{"formula": "Y₃BiO₇", "sg": "Cmcm, no. 63", "xc": "r2SCAN meta-GGA", "unit-cell edge length a [angstrom]": 7.518, "b-axis lattice constant [angstrom]": 10.64, "lattice constant c [angstrom]": 7.605, "mass density [g/cm3]": 6.418, "average nearest-neighbor distance [angstrom]": 2.160, "mean nearest-neighbour (NN) distance of yttrium for a coordination number of 7 [angstrom]": 2.376}
{"formula": "Zn₂Mg₂SeTe₃", "sg": "R3m, no. 160", "case": "in the Cd₂Mg₂SeTe₃ lattice", "xc": "DFT (PBEsol)", "remark": "doubtful", "direction-averaged optical dielectric constant": 7.158, "polarization-averaged long-wavelength refractive index": 2.675}
{"formula": "NaCaYF₆", "sg": "P3, no. 143", "xc": "HISS", "compression modulus [GPa]": 87}
{"formula": "NaGdSe₂", "sg": "R3̄m, no. 166", "case": "-0.8% (0001) biaxial strain", "xc": "HSE06 hybrid DFT", "remark": "without LO-TO splitting", "highest phonon wavenumber at q = 0 (without LO–TO splitting) [cm⁻¹]": 190}